{"formula": "CoAuAl3", "sg": "#156", "case": "under uniaxial strain of +1% in the [0001] direction", "xc": "MACE-MPA-0 (machine-learned potential)", "E_strain [meV per atom]": 0.981, "σ (uniaxial, tension positive) [GPa]": 2.009}
{"formula": "SiGe3", "sg": "#115", "case": "+3.6% biaxial strain parallel to (001), zero out-of-plane strain", "xc": "DFT-PBE", "E_strain [meV per atom]": 25.93, "average in-plane stress (σxx + σyy)/2 (tensile > 0) [GPa]": 4.635}
{"formula": "In2Ga2S3Se", "sg": "#156", "case": "biaxial ε∥ = +1.5%, (0001) plane", "xc": "PBE+D3(BJ)", "E_strain [meV per atom]": 3.173, "average in-plane stress (σxx + σyy)/2 (tensile > 0) [GPa]": 1.435}
{"formula": "Pt3Pd3GeSi2", "sg": "Amm2", "case": "+2.4% biaxial strain in the (001) plane, other dimensions held", "xc": "PET-OMat-S (machine-learned potential)", "E_strain [meV per atom]": 17.67, "average in-plane stress (σxx + σyy)/2 (tensile > 0) [GPa]": 7.080}